First-principles data

Hf2Ti3Sn4N3 (hafnium titanium tin nitride) in R3m, (0001) face by r2SCAN => H2O adsorption energy ΔE_ads in the molecular state from r2SCAN -0.10 eV
Hf3GaPbB3 in P321, (0001) surface by r2SCAN => H2O adsorption energy ΔE_ads in the molecular state from r2SCAN -0.43 eV
Mo4TcAs4 (molybdenum technetium arsenide) in I4/m, (110) face by r2SCAN => H2O adsorption energy ΔE_ads in the molecular state from r2SCAN -0.67 eV
BaCa2Ru2O7 (barium calcium ruthenium oxide) in Cmc2_1, (100) face by r2SCAN => H2O adsorption energy ΔE_ads in the molecular state from r2SCAN -1.13 eV
Co2Ni2Pt5 in P4/mmm, (301) surface by r2SCAN => H2O adsorption energy ΔE_ads in the molecular state from r2SCAN -0.60 eV
D0c Pt3Al(101) slab by r2SCAN => H2O adsorption energy ΔE_ads in the molecular state from r2SCAN -0.62 eV
Pd-Tl compound Pd29Tl7 in Pmm2, (001) face by r2SCAN => H2O adsorption energy ΔE_ads in the molecular state from r2SCAN -0.44 eV
Sn6Sb4OTe in Cm, (131) surface by r2SCAN => H2O adsorption energy ΔE_ads in the molecular state from r2SCAN -0.33 eV
Zr13Hg6N8 in R-3m, (0001) surface by r2SCAN => H2O adsorption energy ΔE_ads in the molecular state from r2SCAN -0.26 eV
Ti12Tl5C8 (titanium thallium carbide) in R3m, (0001) face by r2SCAN => H2O adsorption energy ΔE_ads in the molecular state from r2SCAN -0.15 eV
Pt4Cu2ZnAl in P4/mmm, (112) surface by r2SCAN => H2O adsorption energy ΔE_ads in the molecular state from r2SCAN -0.68 eV
Cu13Ge2 (copper germanide) in P-1, (113) face by r2SCAN => H2O adsorption energy ΔE_ads in the molecular state from r2SCAN -0.31 eV
Co4GeB in Pnma, (001) surface by r2SCAN => H2O adsorption energy ΔE_ads in the molecular state from r2SCAN -0.61 eV
Ni2Cu49Ge6 (nickel copper germanide) in C2/m, (001) face by r2SCAN => H2O adsorption energy ΔE_ads in the molecular state from r2SCAN -0.47 eV
TaW2Pd in P4/mmm, (001) surface by r2SCAN => H2O adsorption energy ΔE_ads in the molecular state from r2SCAN -0.50 eV
MgTi2N2 (magnesium titanium nitride) in P4/nmm, (001) face by r2SCAN => H2O adsorption energy ΔE_ads in the molecular state from r2SCAN -0.46 eV
Pd-Tl compound Pd19Tl5 in Pmm2, (001) face by r2SCAN => H2O adsorption energy ΔE_ads in the molecular state from r2SCAN -0.45 eV
VMo3C3 (vanadium molybdenum carbide) in Pm-3m, (100) face by r2SCAN => H2O adsorption energy ΔE_ads in the molecular state from r2SCAN -0.65 eV
Cu2GaS3 (copper gallium sulfide) in Fdd2, (010) face by r2SCAN => H2O adsorption energy ΔE_ads in the molecular state from r2SCAN -0.96 eV
Co2MoN3 (cobalt molybdenum nitride) in Imm2, (010) face by r2SCAN => H2O adsorption energy ΔE_ads in the molecular state from r2SCAN -0.96 eV
Ru-Ir compound Ru3Ir in R-3m, (0001) face by r2SCAN => H2O adsorption energy ΔE_ads in the molecular state from r2SCAN -0.38 eV
Rh3Si (rhodium silicide) in I4/mcm, (101) face by r2SCAN => H2O adsorption energy ΔE_ads in the molecular state from r2SCAN -0.55 eV
Au9Ti24N16 (gold titanium nitride) in Cm, (001) face by r2SCAN => H2O adsorption energy ΔE_ads in the molecular state from r2SCAN -0.94 eV
NiCu26Ge3 in Pm, (001) surface by r2SCAN => H2O adsorption energy ΔE_ads in the molecular state from r2SCAN -0.47 eV